First-principles data

With HISS, we obtain for an O2 molecule at an interstitial site in amorphous InGaZnO with an In:Ga:Zn ratio of 1:3:6 (remark: a learned potential made the glass; not checked against measurements; only 4 of 8 sites gave a value; it may sooner change its charge at most sites; a lower hop is often missed; one hop doesn't show how mobile it is; the sites that gave a value needn't be typical) a standard deviation over sites beside voids of the lowest single-hop barrier (charge 0, O2 moves to another place) of 1.00 eV.
Calculations on a N2 molecule at an interstitial site in amorphous InGaZnO with an In:Ga:Zn ratio of 2:3:1 with r2SCAN (remark: a learned potential made the glass; not checked against measurements; a lower hop is often missed; one hop doesn't show how mobile it is) yield a standard deviation over sites beside voids of the lowest single-hop barrier (charge 0, N2 moves to another place) of 0.69 eV.